DFT results

Calculations on MnO4Tb [I41/amd, No. 141] with r2SCAN+U (remark: 4f levels left out) yield a calculated direct band gap of 1.87 eV.
Calculations on La3AsS6 [Cmc21] with HSE yield a calculated direct band gap of 2.85 eV and a calculated band-gap energy (incl. SOC) of 2.70 eV.